Simulation summary

| compound | case | functional | remark | result |
|---|---|---|---|---|
| oxidation of the Si-Si bond in the silicon cluster model Si(OH)₃-Si(SiH₃)₃ by H₂O₂ in aqueous solution | 1 M etchant, +3 explicit H2O, multi-step oxidation | LC-ωPBE-D3(BJ)/SMD//B3LYP-D4 | this method missed its lab check; in ωB97M-V/SMD it lies below a neighboring minimum, so is no barrier from that side | ΔG‡(TS1) vs. separated reactants (Si–O formation + H transfer, 25 °C) 75.1 kJ mol⁻¹ |
| the aqueous cleavage of the Sn-O bond of Sn(OH)3-OSn(OH)2CH3 (a cluster model of a tin-oxo resist) by HF with H3O⁺ | 3 further explicit waters, etchant at 1 mol/L, its parts already together, a path on which the metal first binds the new group | PBE0-D3(BJ)/SMD//B3LYP-D4 | this method missed its lab check; includes the metal's uptake of water; the metal may hold too few waters; forms with a further bridge, which can be much lower, were left out | ΔG‡(TS1) vs. separated reactants (Sn–F formation + H transfer, 25 °C) -35.4 kJ mol⁻¹; relative Gibbs energy ΔG of the intermediate (bond uncleaved, incoming non-water group bound to the metal, 25 °C, separated reactants as zero) -100.7 kJ mol⁻¹; free energy of the second transition state (Sn–O bond breaking) relative to the isolated reactants at 25 °C -63.8 kJ mol⁻¹; Gibbs energy ΔG of the post-reactive complex relative to the reactants at infinite separation (25 °C) -80.1 kJ mol⁻¹ |
| aqueous cleavage of the Si-N bond of Si(SiH3)2(NH2)-NHSiH3 (a cluster model of silicon-rich nitride) by water (helped by H3PO4) | associative pathway, 3 additional explicit waters, etchant concentration 1 mol/L | PBE0-D3(BJ)/SMD//B3LYP-D4 | this method missed its lab check; no saddle was found, so a constrained structure stands in for it | Gibbs free energy of the first transition state (Si-O bond formation) relative to the separated reactants at 25 °C 16.5 kJ mol⁻¹; ΔG(isolated reactants → TS6) at 25 °C with the Si-N bond breaking in TS6 -9.2 kJ mol⁻¹ |
| aqueous cleavage of the Si-O bond of SiH2(SiH3)-OH (a cluster model of silicon) by F⁻ | associative pathway, 3 additional explicit waters, etchant concentration 1 mol/L | PBE0-D3(BJ)/SMD//B3LYP-D4 | this method missed its lab check | Gibbs free energy of the first transition state (Si-F bond formation) relative to the separated reactants at 25 °C 51.9 kJ mol⁻¹; Gibbs energy ΔG of the post-reactive complex relative to the reactants at infinite separation (25 °C) 86.7 kJ mol⁻¹ |
| the aqueous cleavage of the Ge-Si bond of GeH2F-SiH3 (a cluster model of SiGe) by OH⁻ | 3 further explicit waters, etchant at 1 mol/L, associative path | PBE0-D3(BJ)/SMD//B3LYP-D4 | this method missed its lab check; no saddle was found, so a constrained structure stands in for it; in ωB97M-V/SMD it lies below a neighboring minimum, so is no barrier from that side | Gibbs free energy of the first transition state (Ge-O bond formation) relative to the separated reactants at 25 °C 30.9 kJ mol⁻¹ |
| breaking of the silicon–germanium bond of SiH(GeH₃)₂-GeH₃, a cluster mimicking SiGe, by the F⁻ anion with the NH₄⁺ cation in water | extra explicit H2O: 3, etchant: 1 mol/L, preassociated, mechanism: associative | ωB97M-V/SMD//B3LYP-D4 | this method missed its lab check; no saddle was found, so a constrained structure stands in for it; in ωB97M-V/SMD it lies below a neighboring minimum, so is no barrier from that side | Gibbs free energy of the first transition state (Si-F bond formation) relative to the separated reactants at 25 °C 54.7 kJ mol⁻¹ |
| aqueous-phase reaction of F⁻ with Si(SiH₃)F₂-SiH₃ (Si cluster model) that breaks the Si-Si bond | A-type (associative) path, +1 explicit H2O, 1 M etchant | ωB97M-V/SMD//B3LYP-D4 | this method missed its lab check; no saddle was found, so a constrained structure stands in for it; in ωB97M-V/SMD it lies below a neighboring minimum, so is no barrier from that side; with so few waters the separated reactants lie too high, so the etchant seems too reactive | Gibbs free energy of the first transition state (Si-F bond formation) relative to the separated reactants at 25 °C 25.6 kJ mol⁻¹; free energy of the second transition state (Si–Si bond breaking) with respect to the isolated reactants at 25 °C 0.6 kJ mol⁻¹ |
| the aqueous oxidation of the Si-Si bond of SiH2(SiH3)-SiH3 (a cluster model of silicon) by HO2⁻ | 2 further explicit waters, etchant at 1 mol/L, multistep oxidation | ωB97M-V/C-PCM//B3LYP-D4 | this method missed its lab check; the vibrations don't confirm a saddle | Gibbs free energy of the first transition state (Si-O bond formation) relative to the separated reactants at 25 °C 29.4 kJ mol⁻¹ |
| aqueous-phase scission of the silicon–tin bond in SiH₂(OH)-SnH₃ (a molecular model for SiGeSn) by the F⁻ ion | associative pathway, 3 additional explicit waters, etchant concentration 1 mol/L | PBE0-D3(BJ)/SMD//B3LYP-D4 | this method missed its lab check; no saddle was found, so a constrained structure stands in for it | Gibbs free energy of the first transition state (Si-F bond formation) relative to the separated reactants at 25 °C 40.1 kJ mol⁻¹ |
| the aqueous cleavage of the Si-N bond of SiF3-N(SiH3)2 (a cluster model of silicon nitride) by OH⁻ | 1 further explicit water, etchant at 1 mol/L, associative path | ωB97M-V/SMD//B3LYP-D4 | this method missed its lab check; no saddle was found, so a constrained structure stands in for it; with so few waters the separated reactants lie too high, so the etchant seems too reactive | ΔG‡(TS1) vs. separated reactants (Si–O formation + H transfer, 25 °C) 28.4 kJ mol⁻¹ |
| aqueous SiF₃-NHCH₃ + HF + H₃O⁺ reaction (Si–N cleavage, SiCN cluster model) | extra explicit H2O: 3, etchant: 1 mol/L, preassociated, mechanism: associative | LC-ωPBE-D3(BJ)/SMD//B3LYP-D4 | this method missed its lab check; no saddle was found, so a constrained structure stands in for it; in ωB97M-V/SMD it lies below a neighboring minimum, so is no barrier from that side | Gibbs free energy of the first transition state (Si-O bond formation) relative to the separated reactants at 25 °C 35.9 kJ mol⁻¹ |
| cleavage of the Si-H bond of SiH-H by HF₂⁻ in aqueous solution, at an edge of a ten-atom cage cut from bulk Si and H-terminated to mimic a (100) face | associative pathway, 3 additional explicit waters, etchant concentration 1 mol/L | ωB97M-V/C-PCM//B3LYP-D4 | this method missed its lab check | ΔG(separated reactants → TS1) for Si-F formation with 2 H transfers at 25 °C 72.9 kJ mol⁻¹ |